Task: estimate the hybrid DFT (HSE06) result for monoclinic GaO4Re [#12].
Answer: ΔHf -1.7 eV/atom

Task: estimate the r2SCAN+rVV10 result for a neutral selenium-site vacancy in orthorhombic CdLu2Se4 [#74] (in the selenium-rich limit).
Answer: E_form 2.8 eV